DFT results

Compound, Case, Method, Remark, Result
amorphous SiO2 with 4.1 OH per nm², "reaction O-H* + Ta(NMe2)5 → O-Ta(NMe2)4* + HNMe2 (Ta(NMe2)5 = pentakis(dimethylamido)tantalum) at a full inhibitor layer of bis(dimethylamino)dimethylsilane (bound by SiMe2(NMe2)2 + H* → SiC4H12N* + C2H7N; 2.1 per nm²), 1.45 nm² cell", HSE06-D3(BJ)//r2SCAN+rVV10, not checked against measurements; an unconfirmed saddle; one patch of a glass that a learned potential made; the slab has a lower form, "transition-state energy (relative to the separated reactants) 0.49 eV; activation barrier (from the adsorbed state) 1.37 eV; shift of the transition-state energy by the inhibitor (inhibited less uninhibited surface, each at its best site) 1.73 eV"
"NH2/NH-terminated amorphous Si3N4 (4.3 NH2/nm², 4.3 NH/nm²)", "reaction [C2HN3]H* + RuO4 → [C2HN3]ORuO2(OH)* at a full inhibitor layer of 1,2,4-triazole (bound by triazole + NH2* → C2H2N3* + NH3; 3.4 per nm²), less one molecule per cell,, 1.16 nm² of surface per supercell", optB88-vdW//r2SCAN+rVV10, not checked against measurements; its edge-sharing tetrahedra may be unusually reactive; one patch of a glass that a learned potential made; the slab has a lower form, transition-state energy (relative to the separated reactants) 0.50 eV; activation barrier (from the adsorbed state) 1.20 eV; reaction energy (from the separated reactants to the adsorbed products) -1.30 eV
a-HfO2 with a surface OH coverage of 6.7 per nm², "reaction SiMe2(nBu)(NMe2) → SiMe2(nBu)* + NMe2* (SiMe2(nBu)(NMe2) = butyl(dimethylamino)dimethylsilane), 1.19 nm² of surface per supercell", r2SCAN+rVV10, this method missed its lab check on barriers; a lower path may exist; one patch of a glass that a learned potential made, transition-state energy (relative to the separated reactants) 0.29 eV
hydrogenated amorphous silicon carbide (SiC:H) with 42% H (modelled as Si40C44H60), "reaction Si-CH3 + HF → Si-F + CH4 of one molecule with one Si-CH3 bond, at one 1.85 Å bond picked for a low transition state, with the attacked Si bonded to 4 C, and the leaving C to 3 H and 1 Si at angles of 105°, 111° and 116° to the bond", r2SCAN on r2SCAN+rVV10 geometries, "barely checked against measurements; the glass is a bond-switching model; probably about 0.2 eV too low, to judge by coupled cluster on molecules", transition-state energy (relative to the free gas and the empty glass) 1.26 eV; activation barrier (from the molecule's lowest state beside the bond) 1.59 eV
a-Al2O3 with a surface OH coverage of 7.2 per nm², "reaction O-H* + MoCl5 → O-MoCl4* + HCl at a full inhibitor layer of trichloro(propyl)silane (bound by Si(nPr)Cl3 + H* → SiC3H7Cl2* + HCl; 2.7 per nm²), 1.11 nm² of surface per supercell", optB88-vdW//r2SCAN+rVV10, not checked against measurements; one patch of a glass that a learned potential made; the slab has a lower form, "transition-state energy (relative to the separated reactants) 0.41 eV; activation barrier (from the adsorbed state) 1.48 eV; shift of the transition-state energy by the inhibitor (inhibited less uninhibited surface, each at its best site) 1.64 eV; reaction energy (from the separated reactants to the adsorbed products) -0.17 eV; reaction energy (from the separated reactants to the separated products) -0.38 eV"
clean TiN(100), "reaction MoO2Cl2 → MoO2Cl* + Cl* at a full inhibitor layer of butyltrihydroxysilane (bound by Si(nBu)(OH)3 → SiC4H11O3* + ½ H2; 5.6 per nm²), 1.78 nm² of surface per supercell", r2SCAN+rVV10, "not checked against measurements; from a constrained structure, not a true saddle; its electronic state is in doubt", "transition-state energy (relative to the separated reactants) 5.08 eV; activation barrier (from the adsorbed state) 5.47 eV; shift of the transition-state energy by the inhibitor (inhibited less uninhibited surface, each at its best site) 9.03 eV"
hydrogenated amorphous silicon nitride (SiN:H) with 20% H (modelled as Si44N62H26), "reaction Si-H + H2S → Si-SH + H2 of one molecule with one Si-H bond, at one 1.47 Å bond picked for a low transition state, with the attacked Si bonded to 1 H and 3 N, and the leaving H to 1 Si", r2SCAN+rVV10, "barely checked against measurements; the glass is a bond-switching model; other bonds change too; probably about 0.2 eV too low, to judge by coupled cluster on molecules", transition-state energy (relative to the free gas and the empty glass) 1.32 eV; activation barrier (from the molecule's lowest state beside the bond) 2.06 eV
clean (110) surface of tungsten, "reaction SiH3(NiPr2) → SiH2(NiPr2)* + H* (SiH3(NiPr2) = (diisopropylamino)silane) at a full inhibitor layer of (dimethylamino)trimethylsilane (bound by SiMe3(NMe2) → SiC5H14N* + ½ H2; 2.0 per nm²), 1.48 nm² of surface per supercell", r2SCAN+rVV10, "not checked against measurements; an unconfirmed saddle; the inhibitors move aside, over an unknown barrier", transition-state energy (relative to the separated reactants) -1.90 eV